| formula | theory | remark | energy of the substitutional Au above the most stable state of Au there [eV] | energy of the pair of substitutional Au and a vacancy on Cu sites above the most stable state of Au there [eV] |
|---|---|---|---|---|
| gold diffusion in bulk face-centered cubic copper | r2SCAN | this method missed its lab check | 0.00 | 0.99 |